Calculated properties

| Formula | Symmetry | System | Method | Photodiode quantum efficiency (QE) at 850 nm [%] | η × f_3dB [GHz] |
|---|---|---|---|---|---|
| rhombohedral IrKS2 | R-3m | wavelength: 850, thickness: 1000, diameter: 20, bias: 1, gap: G0W0, bands: hse06 | a photodiode's simulation (drift-diffusion, with G0W0's gap, HSE06's carriers and r2SCAN+rVV10's spectrum) | 0.00 | 0.00 |
| FePS | P21/c | wavelength: 850, thickness: 800, diameter: 10, bias: 2.8, gap: HSE06, bands: semilocal | a photodiode's simulation (drift-diffusion, with HSE06's gap and AMSET on r2SCAN's bands) | 0.00 | 0.00 |